Simulation summary

With harmonic transition-state theory on optB88-vdW//rev-vdW-DF2, we obtain for the splitting of surface-bound Mo(NH2)Br4 into surface-bound Mo(NH2)Br3 and one bromine adatom on the (001) face of beta-Mo2N terminated by molybdenum and nitrogen (remark: the same calculation in rev-vdW-DF2 missed its lab check on barriers) a 200 °C forward rate constant, log10(k/s⁻¹) of 11.7, a 300 °C forward rate constant, log10(k/s⁻¹) of 11.9, a 400 °C forward rate constant, log10(k/s⁻¹) of 12.0 and a log10 of the reverse reaction rate per site in s⁻¹ at unit coverages and 300 °C of 3.3.

Calculations on the dissociation of Al(CH3CH(CH2)CH3)F2* into AlF2* and CH3CH(CH2)CH3* on Al-terminated γ-TiAl(110) with harmonic transition-state theory on RPBE//rev-vdW-DF2 yield a 200 °C forward rate constant, log10(k/s⁻¹) of 6.5, a 300 °C forward rate constant, log10(k/s⁻¹) of 7.6, a 400 °C forward rate constant, log10(k/s⁻¹) of 8.4, a log10 of the reverse reaction rate per site in s⁻¹ at unit coverages and 300 °C of 10.6 and a log10 γ at 300 °C, γ = reaction probability per gas-surface collision of -0.8.

Calculations on dissociation of adsorbed SiHCl into SiCl* and H* on Si-terminated C54 TiSi2(111) with harmonic transition-state theory on rev-vdW-DF2 (remark: this method missed its lab check on barriers) yield a 200 °C forward rate constant, log10(k/s⁻¹) of 7.9, a 300 °C forward rate constant, log10(k/s⁻¹) of 8.8, a 400 °C forward rate constant, log10(k/s⁻¹) of 9.4 and a log10 of the reverse reaction rate per site in s⁻¹ at unit coverages and 300 °C of 9.4.

Calculations on the reaction CH3OH* → CH3* + OH* on Ru(0001) precovered with 1.9 (EtCp) per nm² (1.59 nm² surface supercell) with harmonic transition-state theory on optB88-vdW//rev-vdW-DF2 (remark: the same calculation in rev-vdW-DF2 missed its lab check on clean surfaces' barriers; a structure isn't fully relaxed) yield a 200 °C forward rate constant, log10(k/s⁻¹) of -0.6, a 300 °C forward rate constant, log10(k/s⁻¹) of 1.8, a 400 °C forward rate constant, log10(k/s⁻¹) of 3.6, a log10 of the reverse reaction rate per site in s⁻¹ at unit coverages and 300 °C of -4.1 and a common logarithm of the reaction probability per surface collision from the gas phase at 300 °C, layer blocking not included of -8.2.

With harmonic transition-state theory on rev-vdW-DF2, we obtain for MoO2* → MoO* + O* on Mo(321) already carrying 16.2 × 10¹⁴ Si adatoms/cm² (1.11 nm² surface supercell) (remark: this method missed its lab check on clean surfaces' barriers; the surface itself rearranges; the barrier may be far too high, as the path may not begin at the reactant's lowest pose; the saddle has no imaginary mode on a rigid slab) a 200 °C forward rate constant, log10(k/s⁻¹) of -2.5, a 300 °C forward rate constant, log10(k/s⁻¹) of 0.3 and a 400 °C forward rate constant, log10(k/s⁻¹) of 2.3.

Calculations on the surface reaction O3_ads → O2_ads + O_ads on Ir(111) with 9.7 × 10¹⁴ cm⁻² of preadsorbed O (1.03 nm² surface supercell) with harmonic transition-state theory on r2SCAN+rVV10//rev-vdW-DF2 (remark: the same calculation in rev-vdW-DF2 missed its lab check on clean surfaces' barriers; the layer rearranges into a higher form than its reference, and a lower one may exist; it may split as it lands; the search may have missed a lower arrangement of the layer; the barrier may be too low, as DFT didn't follow the whole path) yield a 200 °C forward rate constant, log10(k/s⁻¹) of 12.0, a 300 °C forward rate constant, log10(k/s⁻¹) of 12.1 and a 400 °C forward rate constant, log10(k/s⁻¹) of 12.3.

With harmonic transition-state theory on RPBE//rev-vdW-DF2, we obtain for CH3O_ads → HCHO_ads + H_ads on silicon-terminated NiSi2(111) (remark: the barrier may be too low, as DFT didn't follow the whole path) a 200 °C forward rate constant, log10(k/s⁻¹) of -5.6, a 300 °C forward rate constant, log10(k/s⁻¹) of -2.5, a 400 °C forward rate constant, log10(k/s⁻¹) of -0.2 and a log10 of the reverse reaction rate per site in s⁻¹ at unit coverages and 300 °C of 4.8.

With harmonic transition-state theory on r2SCAN+rVV10//rev-vdW-DF2, we obtain for the surface reaction SiHN(C(CH3)(NCH(CH3)2))(CH(CH3)2)(ads) → SiN(C(CH3)(NCH(CH3)2))(CH(CH3)2)(ads) + H(ads) on NiSi(111) with Ni/Si termination (remark: the same calculation in rev-vdW-DF2 missed its lab check on barriers; the surface itself rearranges) a 200 °C forward rate constant, log10(k/s⁻¹) of 13.0, a 300 °C forward rate constant, log10(k/s⁻¹) of 13.0, a 400 °C forward rate constant, log10(k/s⁻¹) of 13.0 and a log10 of the reverse reaction rate per site in s⁻¹ at unit coverages and 300 °C of 5.1.

With harmonic transition-state theory on optB88-vdW//rev-vdW-DF2, we obtain for the reaction dmap* → CH3N(CH3)CH2C(CH3)O* + H* on Ni(111) (dmap: 1-dimethylamino-2-propoxide) (remark: the same calculation in rev-vdW-DF2 missed its lab check on barriers) a 200 °C forward rate constant, log10(k/s⁻¹) of 4.6, a 300 °C forward rate constant, log10(k/s⁻¹) of 6.1, a 400 °C forward rate constant, log10(k/s⁻¹) of 7.2 and a log10 of the reverse reaction rate per site in s⁻¹ at unit coverages and 300 °C of 7.0.

Calculations on the reaction SiHCl* → SiCl* + H* on Si-terminated Mo5Si3(110) with harmonic transition-state theory on rev-vdW-DF2 (remark: this method missed its lab check on barriers) yield a 200 °C forward rate constant, log10(k/s⁻¹) of 6.9, a 300 °C forward rate constant, log10(k/s⁻¹) of 7.9, a 400 °C forward rate constant, log10(k/s⁻¹) of 8.6 and a log10 of the reverse reaction rate per site in s⁻¹ at unit coverages and 300 °C of 5.9.

Calculations on the bond scission of adsorbed SiH2 that gives SiH* and H* on tungsten (110) with harmonic transition-state theory on rev-vdW-DF2 (remark: this method missed its lab check on barriers) yield a 200 °C forward rate constant, log10(k/s⁻¹) of 12.8, a 300 °C forward rate constant, log10(k/s⁻¹) of 12.8, a 400 °C forward rate constant, log10(k/s⁻¹) of 12.8 and a log10 of the reverse reaction rate per site in s⁻¹ at unit coverages and 300 °C of 9.3.

With harmonic transition-state theory on r2SCAN+rVV10//rev-vdW-DF2, we obtain for the reaction chain-C6* → CCCCC* + C* on Al/Rh-terminated RhAl(110) (chain-C6: a chain of bare carbon atoms) (remark: the same calculation in rev-vdW-DF2 missed its lab check on barriers) a 200 °C forward rate constant, log10(k/s⁻¹) of -15.0, a 300 °C forward rate constant, log10(k/s⁻¹) of -10.2, a 400 °C forward rate constant, log10(k/s⁻¹) of -6.9 and a log10 of the reverse reaction rate per site in s⁻¹ at unit coverages and 300 °C of 1.8.

With harmonic transition-state theory on RPBE//rev-vdW-DF2, we obtain for SiI2_ad → SiI_ad + I_ad on PtSi (011) (Si-terminated, axes b < a < c) a 200 °C forward rate constant, log10(k/s⁻¹) of 12.7, a 300 °C forward rate constant, log10(k/s⁻¹) of 12.6, a 400 °C forward rate constant, log10(k/s⁻¹) of 12.6, a log10 of the reverse reaction rate per site in s⁻¹ at unit coverages and 300 °C of 7.4 and a log10 γ at 300 °C, γ = reaction probability per gas-surface collision of 0.0.

Calculations on conversion of the ring species cyclo[CH(O)CHCHCHCHCH]* to cyclo[CCHCH(O)CHCHCH]* with release of H* onto Rh(211) with harmonic transition-state theory on optB88-vdW//rev-vdW-DF2 (remark: the same calculation in rev-vdW-DF2 missed its lab check on barriers) yield a 200 °C forward rate constant, log10(k/s⁻¹) of 4.7, a 300 °C forward rate constant, log10(k/s⁻¹) of 6.2, a 400 °C forward rate constant, log10(k/s⁻¹) of 7.3 and a log10 of the reverse reaction rate per site in s⁻¹ at unit coverages and 300 °C of 8.5.

Calculations on the elementary step AlH(CH3)2I* → AlH(CH3)I* + CH3* on Al3Sc(111) with mixed Al/Sc termination with harmonic transition-state theory on r2SCAN+rVV10//rev-vdW-DF2 (remark: the same calculation in rev-vdW-DF2 missed its lab check on barriers; only an estimate, as no saddle converged; further bonds break past the saddle) yield a 200 °C forward rate constant, log10(k/s⁻¹) of 3.6, a 300 °C forward rate constant, log10(k/s⁻¹) of 5.2, a 400 °C forward rate constant, log10(k/s⁻¹) of 6.4 and a log10 of the reverse reaction rate per site in s⁻¹ at unit coverages and 300 °C of 4.3.

Calculations on the reaction SiH2Cl2(a) → SiH2Cl(a) + Cl(a) on δ-Ni2Si(100), Ni termination, b < a < c axis convention with harmonic transition-state theory on rev-vdW-DF2 (remark: this method missed its lab check on barriers; it probably has a faster way to split) yield a 200 °C forward rate constant, log10(k/s⁻¹) of 6.9, a 300 °C forward rate constant, log10(k/s⁻¹) of 7.9, a 400 °C forward rate constant, log10(k/s⁻¹) of 8.6, a log10 of the reverse reaction rate per site in s⁻¹ at unit coverages and 300 °C of 3.5 and a log10 γ at 300 °C, γ = reaction probability per gas-surface collision of 0.0.